{"formula": "Ga impurity at the bcc-Mo Σ11(332)[1-10] STGB", "case": "one solute per 0.93 nm² of boundary area", "xc": "r2SCAN", "remark": "this method missed its lab check", "impurity segregation energy from substitutional solution in bulk molybdenum, energetically most favourable site (negative if bound) [eV]": -0.56}
{"formula": "Na segregated to the coincidence interface between Mo(001) and TiN(001)", "case": "solute coverage 1 atom per 0.79 nm², 8:9 coincidence cell, 45° rotation, TiN strained -0.7% and -0.7%", "xc": "PBEsol", "remark": "not checked against measurements; an idealized interface, with no sites tried inside the TiN", "impurity segregation energy from substitutional solution in bulk molybdenum, energetically most favourable site (negative if bound) [eV]": -1.67}